DFT results

Crystal	Symmetry	Case	Functional	Mean distance from Ta to its 6 nearest neighbours [Å]
orthorhombic ordered Ta$_{0.5}$Nb$_{0.5}$N	No. 44	3 + 3 superlattice	DFT-PBE	2.235